{"formula": "ZnCd5Te6", "sg": "P31m", "xc": "LAK", "remark": "doubtful: it includes the strain energy of another functional's geometry", "enthalpy of mixing ΔH_mix from the P63mc end members ZnTe and CdTe [meV per atom]": 4.069}